First-principles data

formula & symmetry & case & theory & E_vac − E_CBM [eV] & experimental value \\
\hline
Zn2SSe (11-20) & P3m1 & 7.8 Å thick & PBE+D4 & 3.53 & - \\
Al4P3As (010) & Cm & 9.8 Å thick & PBE0@PBE & 4.18 & - \\
NaCl-type strontia (001) & - & 15.6 Å thick & HSE06 & 1.13 & SrO (Fm-3m): electron affinity = 1 eV \\
InGa2N3 & Imm2 & (010) surface, 15.0 Å film & PBE & 5.04 & - \\
Ga2AlAsSb2 (11-20) & P3m1 & 6.5 Å thick & revPBE & 4.40 & - \\
rutile cobalt fluoride (100) & - & 4.6 Å thick & PBEsol & 5.47 & - \\
rutile germania (101) & P4_2/mnm & 4.8 Å thick & PBEsol & 4.74 & - \\
In3P2As (100) & Imm2 & 6.3 Å thick & PBE & 4.34 & - \\
ZrSiC2 (10-10) & P6_3mc & 5.7 Å thick & PBE & 2.49 & - \\
Ga5P4As (010) & Cm & 7.9 Å thick & PBE & 4.04 & - \\
CdHgTe2 (100) & Pmn2_1 & 9.2 Å thick & PBEsol & 4.04 & - \\
silicon (001) & C2/m & H-capped slab of thickness 14.1 Å & HSE06@PBE & 3.71 & - \\